Calculated properties

Within DFT (r2SCAN), the H_i-O_C complex in 4H-carborundum [P6_3mc] (4H polytype, charge +1, C1 symmetry, local vibrational mode: the 4th highest of 4, in a phonon gap) (remark: the structure may be metastable in r2SCAN) is found to have a fraction of the mode's kinetic energy localized on the defect's O atom of 0.45, a mode KE fraction on one Si (1.76 Å from defect O) of 0.11, a mode KE fraction on one Si (1.77 Å from defect O) of 0.07, a mode KE fraction on one Si (1.49 Å from defect H) of 0.02, a fraction of the mode's kinetic energy localized on the defect's H atom of 0.02 and an angle between the c axis and the displacement of the defect O atom of 35 °.
The reaction O-H* + Hf(NMe2)4 → O-Hf(NMe2)3* + HNMe2 (Hf(NMe2)4 = tetrakis(dimethylamido)hafnium) at a full inhibitor layer of ethanol (bound by EtOH + OH* → C2H5O* + H2O; 3.4 per nm²) on amorphous MoO3, OH coverage 4.1 nm⁻² (native MoOx model) (1.46 nm² cell) was studied in rev-vdW-DF2//r2SCAN+rVV10 (remark: not checked against measurements; a structure isn't fully relaxed; may be too low, as electrons probably enter the slab's coarsely sampled conduction band; one patch of a glass that a learned potential made), where its E(adsorbed products) − E(separated reactants) equals -2.35 eV.
An O atom (bonded to 3 Hf at 1.98 to 2.31 Å; 4.9 Å from the defect's centre; 4.4 Å into the amorphous HfO2 from the electrode's outer plane) at an O vacancy (4.2 Å into the amorphous HfO2 from the electrode's outer plane) in a stack of a-HfO2 between two TiN(001) contacts (5.2 extra O/nm²) was studied in PBEsol ΔSCF on r2SCAN geometries (remark: atoms' shifts narrowly missed their lab check; one small model of the interface; the stack has a lower, rebuilt form; includes a wider rearrangement of the stack), where its O 1s CLS vs. the same atom with the defect absent equals 0.66 eV, its initial-state component of the O 1s CLS vs. the same atom in the defect-free cell equals 0.63 eV and its ΔE_B^final(O 1s), screening term only, vs. the same atom without the defect equals 0.03 eV.
wurtzite ZnO alloyed with Li and Sc at 4.17% and 4.17% of the cation sites, respectively (stress-free, one quasi-random Zn44Li2Sc2O48 cell) was studied in DFT-PBEsol (remark: not checked against measurements), where its ε_⊥(0) relative to c at fixed strain equals 9.62 and its ε_∥(0) for E ∥ c at fixed strain equals 10.71.
Within RPBE//rev-vdW-DF2, the reaction Ru(C2H5)Cp(CO)2* + O* → Ru(C2H5)(CO)2* + cyclo[CH(O)CHCHCHCH]* on Ru(10-15) (remark: this method puts whole depositions too far uphill) is found to have a Δ_rE for separately adsorbed species of -0.56 eV.
one Zr atom on substrate-free graphene with a V_6 hole (one C6 ring removed) and one F attached to each of its 6 rim atoms was studied in RPBE on r2SCAN+rVV10 geometries (remark: the same calculation in r2SCAN+rVV10 missed its lab check; a lower state that displaces an atom of the sheet isn't counted), where its E_ads at the most favorable site, referenced to the isolated atom, positive for binding equals 1.74 eV and its most favorable site energy, adatom on the perfect sheet as reference equals -0.35 eV.
the gas-phase reaction Hf(CF3)Cl3 → Hf(CF3)Cl2 + Cl was studied in r2SCAN-D4//PBE0-D3(BJ) (remark: not checked against measurements; a species has a lower, rearranged form), where its bond dissociation enthalpy (BDE) at 298 K equals 523.8 kJ mol⁻¹.
the first transition state in the aqueous cleavage of the Si-O bond of Si(OSi(OH)3)(OH)2-OSi(OH)3 (a cluster model of SiO2) by acid hydrolysis with H3O⁺ (3 further explicit waters, etchant at 1 mol/L, associative path; at this point: Si-O forms) was studied in ωB97M-V/SMD//B3LYP-D4, where its Si-O Wiberg bond order (bond to the leaving group) equals 0.60, its charge of the central Si in Knizia's intrinsic atomic orbital scheme equals 1.91 e, its intrinsic atomic orbital (IAO) charge of the departing oxygen equals -1.01 e and its Wiberg bond index (WBI) for the incipient Si–O bond equals 0.20.
Within hybrid DFT (HSE06), Ge on Al's site in zinc-blende AlAs [F-43m] (remark: this method missed its lab check on levels) is found to have a PL FWHM (300 K, hole capture, initial charge 0) of 0.28 eV.
Within HSE06 + Boltzmann transport with a constant relaxation time, OTi6 [P-31c] (r2SCAN structure) (remark: the same calculation in r2SCAN missed its lab check on Hall coefficients for a constant mean free path) is found to have an ordinary R_H (B ∥ a, B → 0, 295 K) of 4.08 ×10⁻¹⁰ m³/C, an ordinary weak-field Hall coefficient at 295 K with the field along the c axis (negative for electron-like carriers) of -4.62 ×10⁻¹⁰ m³/C and an orientation-averaged normal Hall coefficient at 295 K (low field, negative for n-type conduction) of 1.18 ×10⁻¹⁰ m³/C.
Within r2SCAN+rVV10 with spin–orbit coupling, Re on W's site in free-standing monolayer WSe2 (2H) under 2% biaxial compression (remark: such values missed their lab check) is found to have a (+/0) level relative to the valence band maximum of 0.83 eV, a (+/0) level's depth below the conduction band minimum of 0.59 eV, a (+1/0) charge transition level relative to the vacuum level of -4.19 eV, a (0/-) level relative to the valence band maximum of 1.52 eV, a (0/-) level's depth below the conduction band minimum of -0.10 eV and a (0/-1) charge transition level relative to the vacuum level of -3.51 eV.
Within DFT-PBEsol, interstitial N at the coincidence interface of Si-terminated CoSi2(111) with N-terminated WC-type TaN(0001) (one solute atom per 0.86 nm², matched at 7:12 surface cells, rotated by 10.9°, TaN strained by -2.2% and -2.2%) (remark: not checked against measurements; an idealized interface, with no sites tried inside the TaN; a lower structure may exist; the clean interface may be only metastable) is found to have a segregation energy at the most stable site, relative to an interstitial site in bulk CoSi2 (negative = favourable) of -2.06 eV.